Simulation summary

When the reaction chd* → cyclo[CH2CHCHCHCHCH]* + H* on Ru(0001) precovered with 1.3 PhEt per nm² (1.59 nm² cell, PhEt: ethylbenzene, chd: 1,3-cyclohexadiene) is calculated with harmonic transition-state theory on rev-vdW-DF2 (remark: this method missed its lab check on clean surfaces' barriers; any barrier to entering the layer is left out; may be too fast, as any rise to the separated fragments isn't counted), the log10 of the reaction probability per collision from the gas (300 °C, if the layer doesn't block it) is 0.0.
When SiH(CH3)3* → Si(CH3)3* + H* on Mo(110) precovered with 5.3 Br/nm² (1.12 nm² cell) is calculated with harmonic transition-state theory on RPBE//rev-vdW-DF2 (remark: the layer rearranges into a higher form than its reference, and a lower one may exist; any barrier to entering the layer is left out; may be too fast, as any rise to the separated fragments isn't counted), the log10 of the reaction probability per collision from the gas (300 °C, if the layer doesn't block it) is -15.4.
When the dissociation of adsorbed H2O into adsorbed OH and H on PF3-precovered Ir(111) (2.9 PF3 per nm²) (1.03 nm² cell) is calculated with harmonic transition-state theory on optB88-vdW//rev-vdW-DF2 (remark: the same calculation in rev-vdW-DF2 missed its lab check on clean surfaces' barriers; any barrier to entering the layer is left out), the log10 of the reaction probability per collision from the gas (300 °C, if the layer doesn't block it) is -4.7.
When RhCl(CO)2* → RhCl(CO)* + CO* on NH-precovered Rh(211) (7.5 NH/nm²) (1.07 nm² cell) is calculated with harmonic transition-state theory on RPBE//rev-vdW-DF2 (remark: the layer rearranges into a higher form than its reference, and a lower one may exist; may be too fast, as any rise to the separated fragments isn't counted), the log10 of the reaction probability per collision from the gas (300 °C, if the layer doesn't block it) is 0.0.